Simulation summary

We ran r²SCAN+D3(BJ) on Va_Ga^0 in ordered In0.5Ga0.5As (Pmc21, no. 26) (32-atom host supercell, chemical potentials taken from the elemental phases) and found that its ΔEf is 3.7 eV.

When Nb_Al in intermetallic MnAl (Pm-3m, no. 221) (substituted fraction x = 1/16) is calculated with DFT-r2SCAN (remark: doubtful), the net spin magnetisation per cell is 50.88 μ_B.

When LiBS2 (I-42d) is calculated with DFT-PBEsol, the bulk modulus is 73 GPa.

We ran r²SCAN+D3(BJ) on As_i^0 in In6PAs2Sb3 (Cm, no. 8) (24-atom host supercell) and found that its net spin magnetisation per cell is 1 μ_B and its largest single-site spin moment (m_max) is 0.283 μ_B.

We ran DFT-PBEsol on BaSr2TeS2 (Cc, no. 9) and found that its cell volume per atom is 32 Å3/atom.

We ran PBEsol0 on Cs3Li3Fe3AsS5 (P-1, no. 2) (closely spaced impurity pair) and found that its computed maximum bandgap in the neighbourhood of the Fermi energy is 1.293 eV, its computed HOMO-LUMO gap is 1.293 eV, its net spin magnetisation per cell is 24 μ_B and its largest single-site spin moment (m_max) is 3.548 μ_B.

We ran DFT-HSE06 on a (10-10)-oriented surface of intermetallic MnCu4In (P63mc, no. 186) (thickness t = 4.2 Å) and found that its magnetic moment per atom is 0.8 μB/atom.

We ran DFT-r2SCAN on a (100)-oriented surface of YFeGe (yttrium iron germanide) (I4/mmm, no. 139) (thickness t = 4.0 Å) (remark: doubtful: it includes the strain energy of another functional's geometry) and found that its γ_surf is 1.4 J/m^2.

When intermetallic Co3Sn2 (C2/m, no. 12) is calculated with DFT-PBEsol (remark: doubtful: it relaxed to a cell whose proportions differ from the given one's by over 8%), the density of states N(E) averaged over approximately EF ± 0.4 eV is 1.292 states/eV per atom, the spin polarization around the Fermi energy is -34.83 % and the largest single-site spin moment (m_max) is 0.455 μ_B.

We ran DFT-HSE06 on In5AlAsP3Sb2 (Pm, no. 6) and found that its computed band gap is 0.4 eV.

When a neutral H vacancy (site 1 of 5) in KMgH9C2O10 (P-1) (46-atom cell, from the pure elements) is calculated with PET-OMat-S (machine-learned potential), the ΔEf is 2.2 eV.

We ran AM05 on Va_Sb^0 (site 1 of 5) in Ga2Al4AsSb5 (C2, no. 5) (36-atom host supercell) (remark: doubtful: the moment doesn't fit the electron count, so bands are partly filled on this k-mesh) and found that its net spin magnetisation per cell is 0.553 μ_B and its largest single-site spin moment (m_max) is 0.035 μ_B.

We ran HISS on a (11-20)-oriented surface of Y2Cu2GeSn (P3m1, no. 156) (thickness t = 8.7 Å) and found that its E_vac − EF is 3.6 eV.

When a neutral Pt-on-Cr antisite in Cr2FePt9 (P4/mmm) (48-atom cell, from the pure elements) is calculated with DFT-r2SCAN, the ΔEf is 1.5 eV.

We ran DFT-PBEsol on LiP (lithium phosphide) (P21/c, no. 14) and found that its formation energy from the elements is -0.6 eV per atom.

When φ-AgIn2 is calculated with optB88-vdW (remark: doubtful), the density of states N(E) averaged over approximately EF ± 0.4 eV is 0.370 states/eV per atom.